Computed values

r²SCAN predicts that a (100)-oriented Mg₃Ge₂ surface (space group #96) (8.0 Å film) (remark: doubtful) has an E_vac − E_F of 3.85 eV.
r²SCAN predicts that V_{O} (q = 0) (next to 6 La) in La₃Y₂LuO₉ (space group #156) (45-atom cell, from the pure elements) has a formation enthalpy of 6.80 eV.
vdW-DF2 gives V_{Ag} (q = 0) (site 1 of 2) in Ag₄Zn₃ (space group #139) (35-atom cell) (remark: doubtful) an average DOS within approximately ±0.4 eV of the Fermi level of 0.296 states/eV per atom.
HSEsol+SOC predicts that a (110)-oriented TaNbW₂ surface (space group #123) (11.3 Å film) (remark: doubtful: it includes the strain energy of another functional's geometry) has a surface formation energy of 3.32 J m⁻².
r²SCAN+rVV10 gives S_{Br} in WOBr₂I₂ (space group #12) (10% S) a cell parameter a of 13.26 Å, a cell length b of 3.752 Å, a lattice parameter c of 9.141 Å, an average distance from the impurity site to its closest neighbour of 2.135 Å and a per-atom volume change ΔV/V_0 of 0.132 %.
SevenNet-0 (machine-learned potential) predicts that CrCo₃ (space group #139) has a bulk modulus B_0 of 176 GPa.
HSE predicts that a (010)-oriented Ga₂AlAsTe₃ surface (space group #8) (6.1 Å film) has a calculated E_g of 0.65 eV.
HSE gives a neutral S-on-Te antisite in MoSTe (space group P-6m2) (54-atom cell) a calculated electronic gap between occupied and empty levels of 0.042 eV.